## metal-to-metal interface of fcc Cu(111) with an interfacial Cl dose of 3 × 10¹⁴ at/cm², stacking from bottom to top, close-packed rows parallel, leads aligned
RPBE results
remark: the same calculation in r2SCAN missed its lab check; an idealized interface
work of separation (at the weakest cut): 1.10 J/m²

## (338)[11̄0] STGB in C11b WSi₂
DFT (r2SCAN) results
remark: not checked against measurements; a lower structure may exist
work of separation: 3.31 J/m²

## bcc-Fe Σ17(530) STGB ([001] tilt axis)
DFT (r2SCAN) results
remark: not checked against measurements; r2SCAN probably overstates its magnetism
work of separation: 3.77 J/m²

## the Σ59 (553)[1-10] symmetric tilt grain boundary in diamond-cubic Ge
DFT (PBEsol) results
remark: not checked against measurements; may depend on the cell's size
work of separation: 1.91 J/m²

## Σ75 (7-51)[11-2] symmetric tilt grain boundary in CsCl-type IrAl
DFT (PBEsol) results
remark: not checked against measurements
work of separation: 3.16 J/m²

## (101̄5) TB in WC (WC type)
DFT (PBEsol) results
remark: not checked against measurements; a lower structure may exist
work of separation: 6.71 J/m²

## metal-to-metal interface of fcc Ir(111) with an interfacial Si dose of 6.9 × 10¹⁴ at/cm², stacking from bottom to top, close-packed rows parallel, leads aligned
DFT (PBEsol) results
remark: the same calculation in r2SCAN missed its lab check; an idealized interface
work of separation (at the weakest cut): 4.46 J/m²

## Σ9 (110) twist grain boundary in bcc Mo
DFT (PBEsol) results
remark: not checked against measurements
work of separation: 5.10 J/m²

## Σ33 (714)/[112̄] symmetric tilt boundary of bcc-W
DFT (PBEsol) results
remark: not checked against measurements
work of separation: 5.20 J/m²

## (112̄9)[11̄00] symmetric tilt grain boundary in hcp Ru
DFT (r2SCAN) results
remark: not checked against measurements
work of separation: 4.46 J/m²

## symmetric Σ13 (510) [001] tilt boundary in face-centered cubic gold
DFT (PBEsol) results
remark: not checked against measurements
work of separation: 1.93 J/m²

## Σ5 (310)[001] symmetric tilt grain boundary in bcc Ta
RPBE results
remark: not checked against measurements; may depend on the cell's size
work of separation: 3.64 J/m²

## [11̄0]-axis Σ3 (221̄)/(001) asymmetric tilt CSL boundary in Nb (bcc)
DFT (PBEsol) results
remark: not checked against measurements
work of separation: 4.38 J/m²

## C49 ZrSi₂(001)/O/C49 ZrSi₂(001) junction with 7.3 O atoms/nm², stack given from the bottom upwards, close-packed rows aligned
DFT (PBEsol) results
remark: the same calculation in r2SCAN missed its lab check; an idealized interface; the parted faces rebuild; a lower structure may exist
work of separation (at the weakest cut): 1.53 J/m²

## Σ5 (670)/(92̄0) asymmetric tilt grain boundary with a [001] tilt axis in FCC Al
DFT (PBEsol) results
remark: not checked against measurements
work of separation: 1.79 J/m²

## (1 0 11)[010] STGB in C11b MoSi₂
DFT (PBEsol) results
remark: not checked against measurements
work of separation: 3.51 J/m²

## symmetrical Σ83 tilt boundary in f.c.c. rhodium with boundary plane (735) and misorientation axis [112̄]
DFT (PBEsol) results
remark: not checked against measurements
work of separation: 4.14 J/m²

## Σ11 (441)/(-2-25)[1-10] asymmetric tilt grain boundary in CsCl-type NiAl
DFT (r2SCAN) results
remark: not checked against measurements
work of separation: 3.16 J/m²

## the Σ51 (551)[1-10] symmetric tilt grain boundary in rock-salt HfN
DFT (PBEsol) results
remark: not checked against measurements; a lower structure may exist
work of separation: 3.77 J/m²

## Σ3 (112)[1-10] symmetric tilt grain boundary in rock-salt TaC
DFT (PBEsol) results
remark: not checked against measurements
work of separation: 5.02 J/m²

## β-Ga₂O₃ (3̄11) twin boundary
DFT (PBEsol) results
remark: not checked against measurements
work of separation: 2.34 J/m²

## CsCl-type RuAl Σ13 (431)[1̄11] symmetric tilt grain boundary
RPBE results
remark: not checked against measurements
work of separation: 3.11 J/m²

## Σ27 (115)[1-10] symmetric tilt grain boundary in diamond-cubic C
DFT (r2SCAN) results
remark: not checked against measurements; a lower structure may exist
work of separation: 7.95 J/m²

## CoSi₂/H/CoSi₂ stack (fluorite (111) leads, both Si-terminated, 8.2 H atoms/nm²), stacking from bottom to top, close-packed rows parallel, leads aligned
RPBE results
remark: the same calculation in r2SCAN missed its lab check; an idealized interface
work of separation (at the weakest cut): 1.75 J/m²